Calculated properties

compound	symmetry	case	method	remark	result
single F-for-O substitution in amorphous-phase InGaZnO4	-	mean for 3 sites with 2 indium and 1 gallium next to the defect anion, Fermi level at the bottom of the conduction band, ½F2 and ½O2 as references	HSE06	a learned potential made the glass; not checked against measurements; some sites trap no further electrons	energy required to form the defect in charge state +1 -0.89 eV
decomposition of surface-bound CH3CH2I to surface-bound C2H5 and I on Ru(0001) with 9.8 coadsorbed O atoms per nm²	-	cell cross-section 1.02 nm^2	rev-vdW-DF2	this method missed its lab check on clean surfaces' barriers; the layer rearranges into a higher form than its reference, and a lower one may exist; a structure isn't fully relaxed	E_a,rev (from separately adsorbed products) 1.30 eV
Si3N4	P31c	α-Si3N4-type structure, in tension along [0001], other stresses relaxed	r²SCAN	-	ΔV/V_0 at 1% tensile strain 0.6 %; ΔV/V_0 at 2.5% tensile strain 1.4 %; ΔV/V_0 at 5% tensile strain 2.7 %; ΔV/V_0 at 7.5% tensile strain 4.0 %; ΔV/V_0 at 10% tensile strain 5.3 %; ΔV/V_0 at 12.5% tensile strain 6.6 %
m-HfO2(001) (bare, reconstructed)	-	recoil ejection of Hf from the surface, kick 50° from the outward normal at a random open azimuth to the Hf atom, which has 5 Hf-O bonds to the surface and lies 0.92 Å below the highest atom, 1.06 nm² cell at 0 K, one trajectory after a recoil of 41.04 eV, the departing fragment being the kicked atoms with any ligands that hung on them, less any that have broken away	r²SCAN molecular dynamics	may be off, as the trajectory didn't conserve energy well	maximum force holding the departing fragment back 7.93 eV/Å; height of the departing fragment above its starting position at the greatest restoring force 4.30 Å
a-In-Ga-O (cation ratio In:Ga = 1:5)	-	O atom (bonded to 1 In and 2 Ga; 2.89 Å from the defect) at an O vacancy (charge 0; the missing O was bonded to 1 In and 2 Ga; nearest metals Ga at 1.4 Å, In at 2.0 Å, Ga at 2.7 Å, Ga at 2.9 Å and Ga at 3.3 Å)	r²SCAN	not checked against measurements; a learned potential made the glass; with the core hole its sign may differ	initial-state O 1s binding energy relative to the average for oxygen in the defect-free film -0.14 eV; O 1s BE shift (initial state only, same atom, defective minus pristine) -0.13 eV
the reaction SiH3Cl* → SiH3* + Cl* on Si-terminated tetragonal MoSi2(112) precovered with 3.6 (Cp) per nm²	-	1.65 nm² cell	harmonic transition-state theory on r²SCAN+rVV10//rev-vdW-DF2	the same calculation in rev-vdW-DF2 missed its lab check on clean surfaces' barriers; the layer rearranges into a higher form than its reference, and a lower one may exist; the barrier may be too high, as the path starts above the reactants' lowest state; the search may have missed a lower arrangement of the layer	log10(k_rev/s⁻¹) at 300 °C, per site at unit coverages -2.8
MoO2I2 adsorbed on Mo(321) with a precoverage of 7.2 CH3 nm⁻²	-	cell cross-section 1.11 nm^2	rev-vdW-DF2	this method missed its lab check on clean surfaces; the layer rearranges into a higher form than its reference, and a lower one may exist; the search may have missed a lower arrangement of the layer	adsorption energy ΔE_ads (exothermic negative) -3.79 eV
an O vacancy near the interface of amorphous HfO2 on amorphous SiO2 (model 2)	-	0.6 Å into the amorphous SiO2 from interface 1, total charge 0, reaction: the O vacancy + H2 → 2 H on its cations	HISS	one path at one site in one model; the bonds that change differ from those named; not checked against measurements	initial-state energy, E_IS, with the lone neutral site and H2 in the gas phase as the energy zero 0.34 eV; apparent reaction barrier measured from the isolated neutral site and gaseous H2 2.67 eV; formation energy of the final state from the neutral site and gas-phase H2 -0.13 eV
germanium (Ge)	-	defect pair of Si at a substitutional site and C at a substitutional site, at the measured lattice, charge 0, C3v symmetry, local vibrational mode: the 4th highest of 4	r²SCAN	-	lower of the kinetic energy distribution (KED) fractions for the 2 germanium atoms 2.13 Å from the defect's carbon 0.03; kinetic energy fraction of the mode localized on a Ge neighbor at 2.14 Å from the defect C 0.03; angle of the mode eigenvector to a ⟨111⟩ axis at the defect's silicon atom 0 deg
bare CoSi2(111), ending in a Si-Co-Si trilayer	-	Ni atom (bonded to 6 C, and to Si and Co of the surface) of intact adsorbed NiCp2, coverage 0.91 per nm²	r²SCAN ΔSCF on r²SCAN+rVV10 geometries	not checked against measurements; partly dissociated, with a bond stretched by over 18%; less sure for a transition metal in a compound	work-function-corrected Ni 2p3/2 binding energy shift vs. Ni with 4 bonded C neighbours in Ni(CO)4 vapour (Φ of the adsorbate-free surface added) -3.58 eV; nickel 2p3/2 chemical shift (initial-state part, relative to nickel bonded to 4 C in Ni(CO)4 vapour, after adding the work function of the surface without adsorbates) -0.70 eV; final-state (FS) term of the Ni 2p3/2 CLS (ref. Ni bound to 4 C in Ni(CO)4 gas, adsorbate-free surface WF added) -2.88 eV
argutite (germanium oxide)	-	Tc replacing Ge, charge 0, spin 3/2, about D2h symmetry, nucleus: Ge with 6 O at 1.86 to 1.91 Å, 3.46 Å from the atom with the most spin, mean of 4 alike	PBEsol on HSE06 geometries	-	C_Q(⁷³Ge) 18.6 MHz; ∫(ρ↑ − ρ↓) dV over the atom's Voronoi cell 0.004 electrons
gas-phase protolysis MgCp2 + N2H4 → Mg(NH2NH)Cp + CpH	-	-	ωB97M-V//ωB97X-D3(BJ)	this method missed its lab check on activation energies; the saddle lies below the separated products	Δ‡H at 298 K (singlet PES, referenced to separated reactants) 67.5 kJ/mol
the aqueous cleavage of the Si-Si bond of Si(OH)3-SiH2F (a cluster model of silicon) by water	-	3 further explicit waters, in pure water, associative path	LC-ωPBE-D3(BJ)/SMD//B3LYP-D4	this method missed its lab check	ΔG of the product complex vs. separated reactants (25 °C) -92.8 kJ/mol
amorphous oxide with a metal composition of In:Ga:Zn = 1:4:1	-	Ga atom (bonded to 4 O; 2.64 Å from the defect) at interstitial H (charge -1; as H on metal; nearest metals Ga at 1.7 Å, Ga at 1.8 Å, Ga at 2.6 Å, Zn at 2.7 Å and In at 3.1 Å)	r²SCAN	not checked against measurements; a learned potential made the glass; usually not the lowest form at this charge; without the cell's charged background, about 0.2 eV higher per unit of positive charge; with the core hole its sign may differ	initial-state Ga 1s binding energy relative to the average for gallium in the defect-free film 0.20 eV; Ga 1s BE shift (initial state only, same atom, defective minus pristine) -0.08 eV
gas-phase abstraction Pt(MeCp)(CH3)3 + Br → Pt(cyclo[C(CH2)CHCHCHCH])(CH3)3 + HBr	-	-	PW6B95-D3(BJ)//ωB97X-D3(BJ)	the same calculation in ωB97M-V missed its lab check on activation energies; the saddle lies below the separated products	298 K activation enthalpy for the doublet channel measured from the separated-reactant asymptote -2.6 kJ/mol
nickel at the coincidence interface joining Rh(111) to bcc Ta(110)	-	one solute per 0.75 nm² of interface, lattice-matched at 6:5 surface cells with a 19.5° twist, mismatch strain of -0.4% and -2.4% taken up by Ta	PBEsol	not checked against measurements; an idealized interface, with no sites tried inside the Ta	segregation energy at the most stable site, relative to a substitutional site in bulk Rh (negative = favorable segregation) -0.10 eV